{"compound": "Fe2P-type Pt2Ge", "space_group": "P-62m", "method": "PBEsol", "volume [Å³/atom]": 15.1}
{"compound": "orthorhombic F₄MgZn", "space_group": "Cmmm", "system": "(010)-oriented surface, 13.5 Å slab", "method": "PBE", "electron affinity [eV]": 4.21}
{"compound": "tetragonal AlNbRu₂", "space_group": "P4/mmm", "method": "PBE", "lattice constant a [Å]": 3.114, "lattice constant c [Å]": 6.099}
{"compound": "cubic Ni₄ZnZr", "space_group": "F4̄3m", "system": "Ti_Zr defect, 1 in every 4 substituted", "method": "PBEsol", "lattice constant a [Å]": 6.650, "mean distance from the doped site to its 16 nearest neighbours [Å]": 2.753, "change in volume per atom [%]": -1.395}